DFT results

With DFT-PBEsol, we obtain for AlRhMg₂ (F-43m, cubic) a net magnetization of 0.00 μB per atom. With DFT-r2SCAN, we obtain for La₂SrH₄O₂ (I4/mmm, tetragonal) a crystal density of 4.53 g/cm^3, a decomposition energy (negative if stable) of 13 meV/atom and a crystal binding energy relative to isolated atoms of 4.55 eV/atom. Calculations on NaLiZrF6 (P-31m) (element: Li) with a learned potential, harmonic, on a structure that the potential relaxed and DFT didn't yield a frequency of the softest zone-centre optic mode with a machine-learning interatomic potential (negative when imaginary) of 94 cm-1, a maximum phonon frequency at Γ from a machine-learned interatomic potential (no NAC) of 630 cm-1, a lowest vibrational wavenumber among modes that double the unit cell (machine-learned force field, negative when imaginary) of 58 cm-1, a most negative phonon frequency (MLIP, 0 if no imaginary modes) of 0 cm-1, a maximum phonon frequency (machine-learning potential) of 640 cm-1 and a mean phonon frequency ⟨ω⟩ (MLIP) of 279 cm-1. Calculations on BiRhMg (F-43m, cubic) with anisotropic Eliashberg theory in PBEsol yield an anisotropic Eliashberg Tc of 0.9 K. With DFT-r2SCAN, we obtain for PtCdBi (F-43m) a net magnetization of 0.00 μB per atom. With r2SCAN+rVV10, from the optical spectrum, we obtain for Ta₄In₉F₂₄ (P-1, triclinic) (wavelength: 633, thickness: 10) a conduction-electron plasma energy of 2.18 eV. With DFT-PBEsol, we obtain for AlLaGeH (P3m1, trigonal) a ΔHf of -0.61 eV/atom. With DFT-r2SCAN, we obtain for InCaLi₂ (Fm-3m, cubic) a crystal density of 3.17 g/cm^3, a decomposition energy (negative if stable) of -7 meV/atom, a crystal binding energy relative to isolated atoms of 2.26 eV/atom and a D(EF) of 0.65 per eV per atom.